Calculated properties

- Fe4IrRhSi2 [P-4m2, No. 115]: DFT-r2SCAN cell volume per atom 12 Å³/atom
- C28H22O2S4 [P2_1/c, No. 14], under 0.5 GPa: HSE06+D3(BJ) (remark: doubtful: the cell isn't fully relaxed) lowest optical phonon frequency at Γ (imaginary shown as negative) 19.31 cm⁻¹
- ScGe3O6H3 [R3m, No. 160]: MACE-MPA-0 (machine-learned potential) cell volume per atom 14 Å³/atom
- LiZnIn [C2/m, No. 12]: PET-OMAD-S (machine-learned potential) bulk modulus 47 GPa
- ReIr3 [P6_3/mmc, No. 194]: SevenNet-0 (machine-learned potential) shear modulus (VRH average) 52.17 GPa, modulus of elasticity (Hill average) 148.5 GPa, c11 367.9 GPa, c12 279.7 GPa, c13 293.2 GPa, c33 440.4 GPa
- C6Cl4O2 [P21/c], +1.5% biaxial strain in the (001) plane: HSE06+D3 (remark: doubtful) conduction-band effective mass 4.86 m_e
- PtCoSi4 [R-3m, No. 166]: DFT-PBEsol DOS within ~0.4 eV of E_F 0.224 states/eV per atom
- Mo2FePt9 [P4/mmm, No. 123], using the Cr2FePt9 cell parameters: DFT-PBEsol (remark: doubtful) DOS within ~0.4 eV of E_F 1.054 states/eV per atom, spin polarization ratio near the Fermi energy -34.00 %, shear modulus (VRH average) 122.6 GPa, modulus of elasticity (Hill average) 326.0 GPa, c11 430.1 GPa, c12 266.0 GPa
- CoPd5 [P-6m2, No. 187], +1.6% biaxial strain in (0001), no Poisson relaxation: DFT-PBEsol mean nearest-neighbour (NN) spacing 2.662 Å, shortest Co–neighbor distance in the first coordination shell 2.567 Å, maximum distance from Co to its first-shell neighbors 2.756 Å
- In2Al6As6BiSb [Cm], +3% shear strain between [100] and [010]: DFT-HSE06 calculated band gap E_g 0.7 eV
- Ru7Ir [I4/mmm, No. 139], using the Fe7Ir cell parameters: MS0 DOS within ~0.2 eV of E_F 1.192 states/eV per atom
- SrHfP2O8 [P-3m1]: LAK calculated band gap E_g 4.9 eV
- NaLuTe2 [P6_3/mmc, No. 194]: r2SCAN+SOC cell volume per atom 31 Å³/atom
- YScTl2S4 [P2/m, No. 10]: DFT-r2SCAN E_f -1.7 eV atom⁻¹
- HfMoSi [P-62m]: DFT-r2SCAN lattice parameter a 7.025 Å, cell parameter along the c axis 3.453 Å, ρ 10.21 g/cc, mean nearest-neighbour (NN) spacing 2.622 Å
- FeCo4Ni8 [C2/m], at 2 GPa: DFT-r2SCAN DOS within ~0.4 eV of E_F 0.879 states/eV per atom, spin polarization ratio near the Fermi energy -68.05 %, largest local magnetic moment (spin contribution) 3.012 μB